Calculated properties

With a mean-field microkinetic model on optB88-vdW//rev-vdW-DF2 (worse than guessing on published processes), we obtain for the Ru(C₆H₆)(chd)/purge/N₂H₄/purge cycle for thermal Ru ALD on Ru(101̄1) (doses: 10 Pa for 2 s then 100 Pa for 10 s, with 5 s purges, chd: 1,3-cyclohexadiene) (remark: this model missed its lab check; the model has no sink for the precursor's carbon, so any that stays limits growth; no growth of Ru, with solid C favoured; that may be false, as this functional puts deposition too far uphill) a net Ru growth per cycle at 100 °C of 0.040 atoms/nm² and a net Ru growth per cycle at 200 °C of 0.00 atoms/nm². Calculations on thermal ALD of RuAl on Al-terminated RuAl(100) from Ru(dmbd)(CO)3, then Al(N(CH3)2)3, then H2 (doses: 10 Pa for 2 s then 100 Pa for 10 s then 100 Pa for 10 s, with 5 s purges, dmbd: 2,3-dimethylbutadiene) with a mean-field microkinetic model on r2SCAN+rVV10//rev-vdW-DF2 (worse than guessing on published processes) (remark: this model missed its lab check; growth from the precursor alone may be false; the model has no sink for the precursor's carbon, so any that stays limits growth; the cycles deposit an excess of the co-reactant's metal, with solid Al2O3 favoured; the co-reactant alone keeps depositing its own metal) yield a net Ru growth per cycle at 400 °C of 0.0089 atoms/nm². Calculations on thermal ALD of RuSi on Ru/Si-terminated CsCl-type RuSi(110) from Ru(dmbd)(CO)3, then SiH4, then H2 (doses: 10 Pa for 2 s then 100 Pa for 10 s then 100 Pa for 10 s, with 5 s purges, dmbd: 2,3-dimethylbutadiene) with a mean-field microkinetic model on rev-vdW-DF2 (worse than guessing on published processes) (remark: this model missed its lab check; growth from the precursor alone may be false; the model has no sink for the precursor's carbon, so any that stays limits growth; no growth of RuSi, with solid SiO2 favoured; that may be false, as this functional puts deposition too far uphill) yield a net Ru growth per cycle at 100 °C of 0.00 atoms/nm² and a net Si growth per cycle at 100 °C of 0.00 atoms/nm².